First-principles data

The (S_C + Be_C) complex in C (Fd-3m) (charge -1, spin 1/2, about Cs symmetry, nucleus: C with 3 C at 1.51 Å and 1 Be at 1.61 Å, 2.54 Å from the atom with the most spin) was studied in r2SCAN on HSE06 geometries (remark: in a test radical the isotropic part was over 25% off the all-electron value), where its isotropic ¹³C hyperfine coupling constant equals 24.7 MHz and its dipolar ¹³C hyperfine coupling constant T (A∥ = a_iso + 2T) equals 1.67 MHz.
C on Si's site next to Mg on Si's site in 4H-SiC (P63mc) (4H polytype, charge 0, spin 1, on the hexagonal site of Si and the quasi-cubic site of Si, about C1 symmetry, nucleus: C with 3 Si at 1.82 to 1.83 Å and 1 Mg at 2.09 Å, 3.12 Å from the atom with the most spin) was studied in r2SCAN on HSE06 geometries (remark: the ground state is unsure; in a test radical the isotropic part was over 25% off the all-electron value), where its isotropic ¹³C hyperfine coupling constant equals 11.5 MHz and its dipolar ¹³C hyperfine coupling constant T (A∥ = a_iso + 2T) equals 8.08 MHz.
Within r2SCAN on HSE06 geometries, the (N_O + C_O) complex in monoclinic ZrO2 (charge 0, spin 1/2, on the O site with 4 Zr at a mean 2.21 Å and the O site with 3 Zr at a mean 2.09 Å, about C1 symmetry, nucleus: C with 1 N at 1.41 Å and 4 Zr at 2.13 to 2.46 Å, part of the defect, 1.41 Å from the atom with the most spin) (remark: this charge is never the stable one; in a test radical the isotropic part was over 25% off the all-electron value) is found to have an isotropic ¹³C hyperfine coupling constant of 27.0 MHz and a dipolar ¹³C hyperfine coupling constant T (A∥ = a_iso + 2T) of 31.4 MHz.